Simulation summary

formula & space group & method & atomic volume [A^3/atom] \\
\hline
A15 GaV3 & - & HISS & 13.1 \\
rhombohedral vanadium lead oxide VPbO2 & No. 166 & LDA+U & 14.0 \\